crystal & system & functional & remark & result \\
\hline
H-terminated Si(111) with one H per top-layer Si atom & etch step (*Si)SiCl3 + HCl(g) → *SiH + SiCl4(g) (HCl breaking the last Si-Si back bond), simulation cell with a 1.15 nm² cross-section parallel to the surface & ωB97M-V//r2SCAN+rVV10 & r2SCAN+rVV10 missed its lab check on barriers & activation barrier (from the adsorbed state) 2.41 eV; transition-state energy (relative to the separated reactants) 2.21 eV; reverse barrier (from the adsorbed products) 2.87 eV; overall barrier (largest rise from any state to a later one, desorption included) 2.41 eV \\
β-Si$_{3}$N$_{4}$(0001) with 6.0 surface NH$_{2}$ and 6.0 surface NH species per square nanometre & reaction N-H* + Si2Cl6 → N-SiCl3* + SiHCl3 (first ligand exchange; SiCl3 = trichlorosilyl), cell cross-section 1.50 nm² parallel to the surface & RPBE//r2SCAN+rVV10 & r2SCAN+rVV10 missed its lab check on barriers; a higher saddle may lie on the way; other bonds change too & activation barrier (from the adsorbed state) 1.33 eV; overall barrier (largest rise from any state to a later one, desorption included) 2.18 eV \\
α-cristobalite SiO2(101) with 4.9 single silanols per nm² & reaction O-SiMe3* + ZrCl4 → O-ZrCl3* + SiMe3Cl (inhibitor's displacement; following O-H* + SiMe3(NMe2) → O-SiMe3* + HNMe2; the grafted Si is bonded to one O of the surface), 1.63 nm² cell & RPBE//r2SCAN+rVV10 & not checked against measurements; a higher saddle may lie on the way & activation barrier (from the adsorbed state) 2.01 eV; transition-state energy (relative to the separated reactants) 2.57 eV; reverse barrier (from the adsorbed products) 1.87 eV; overall barrier (largest rise from any state to a later one, desorption included) 2.57 eV \\
Si0.5Ge0.5(100)-(2×1), with one H on each dimer atom & reaction Si-H* + SiMe3(NMe2) → Si-NMe2* + SiHMe3 (SiMe3(NMe2) = (dimethylamino)trimethylsilane), 1.22 nm² cell & r2SCAN+rVV10 & this method missed its lab check on barriers; one random arrangement of the alloy & activation barrier (from the adsorbed state) 1.24 eV; transition-state energy (relative to the separated reactants) 0.78 eV \\